We ran PET-MAD-S 1.6+D3(BJ) (machine-learned potential) on InAl3Sb2As2 in Cm (+0.8% biaxial strain parallel to (010)) and found that its cell volume per atom is 27 A^3/atom. When ZrTiAs2O in C2/m is calculated with hybrid DFT (HSE06), the theoretical electronic band gap is 0.0 eV.